HSE06-D3(BJ)//r2SCAN+rVV10 run on OH-terminated SiO2(101) (α-cristobalite, single silanols, 4.9 OH nm⁻²), etch step (*O)3Si(CH3) + Cl(g) → (*O)3Si(CH2•) + HCl(g) (Cl• taking H), A_cell = 1.63 nm² (remark: not checked against measurements; the product is barely a minimum) finished: desorption energy of the gaseous product = 0.33 eV